Calculations on the (11-20) surface plane of MgCd2Zn2Se5 (space group R3m) (6.2 Å film) with HSE06 hybrid DFT yield an E_vac − E_VBM of 6.3 eV.

Calculations on the (11-20) surface plane of Ir3Pt (space group R-3m) (4.1 Å film) with PET-MAD-S 1.6 (machine-learned potential) yield a specific surface energy of 2.7 J/m².

With r2SCAN meta-GGA, we obtain for iron replacing palladium (site 2 of 2) in PtPd3Te8 (space group P-3m1) (1 in 9) a lattice parameter a of 4.042 Å, a unit-cell parameter c of 21.27 Å, an average nearest-neighbor distance at the 6-coordinate dopant site of 2.571 Å and a change in average atomic volume of -0.831 %.

With rev-vdW-DF2, we obtain for neutral interstitial copper in Si11C (space group P-4m2) (48-atom cell) a near-Fermi-level density of states (DOS, window half-width ≈ 0.4 eV) of 0.117 states/eV per atom.

With SCAN, we obtain for ordered Mg0.25Cd0.75Te (space group P-43m) an average volume per atom of 34 Å³/atom.

Calculations on Y substituting for Ba (10-fold site) in Ba3AlO5 (space group I4/mcm) (1 in 24) with r2SCAN meta-GGA yield a near-Fermi-level density of states (DOS, window half-width ≈ 0.4 eV) of 0.780 states/eV per atom.

With r2SCAN meta-GGA, we obtain for the (1 0 0) surface plane of V5GaAl2 (space group I4/mmm) (3.7 Å film) a specific surface energy of 2.1 J/m².

With HSE06 hybrid DFT, we obtain for Sr2CuO2ClI (space group I4mm) a near-Fermi-level density of states (DOS, window half-width ≈ 0.2 eV) of 0.094 states/eV per atom.

With PET-OMat-S (machine-learned potential), we obtain for Sn3GeRuP4 (space group P1) a bulk modulus B of 81 GPa.

Calculations on the (311) surface of BaBi3 (space group Pm-3m) (9.1 Å film) with vdW-DF3-opt2 (remark: doubtful: it includes the strain energy of another functional's geometry) yield a specific surface energy of 0.5 J/m².

Calculations on P substituting for O (site 1 of 2) in MoO2 (space group R3m) (1 in 24) with rev-vdW-DF2 yield a substitution energy E_sub of 3.8 eV.

Calculations on a neutral Pt vacancy (site 3 of 4) in Pt4S2Se5Te (space group P3m1) (36-atom cell) with GFN1-xTB (tight binding) yield a near-Fermi-level density of states (DOS, window half-width ≈ 0.4 eV) of 0.423 states/eV per atom.

With HSE06+D3(BJ), we obtain for VSn2S6 (space group R-3) (remark: doubtful: it includes the strain energy of another functional's geometry) an E_f of -0.6 eV/atom.

Calculations on zinc replacing copper in NbIrCu4 (space group F-43m) (1 in 16) with PET-OMat-S (machine-learned potential) yield a substitution energy E_sub of -0.4 eV.

With HSE06 hybrid DFT, we obtain for the (1 1 0) surface plane of BaAg3Sb2 (space group C2/m) (4.4 Å film) a calculated bandgap energy of 0.3 eV.

With r2SCAN meta-GGA, we obtain for the (1 0 0) surface plane of BaPtGe3 (space group I4mm) (4.6 Å film) a work function of 3.7 eV.